monoclinic RuAgF<sub>7</sub> [P2<sub>1</sub>/c, no. 14] / HSE06 / calculated band-gap energy 2.7 eV
Hg2SnSe4 [I-4] / r²SCAN / r2SCAN high-frequency relative permittivity 9.52